DFT results

The reaction [I]* + HfCl4 → Cl* + [I]HfCl3* at a full inhibitor layer of iodoethane (bound by EtI → C2H5* + I*; 1.7 per nm²), less one molecule per cell, on a-HfO<sub>2</sub> (6.7 OH/nm²) (1.19 nm² of surface per supercell) was studied in ωB97M-V//r2SCAN+rVV10 (remark: not checked against measurements; in the adsorbed product the ligand only bridges to the surface; one patch of a glass that a learned potential made), where its adsorbed-product state energy with respect to the isolated reactants equals -2.09 eV.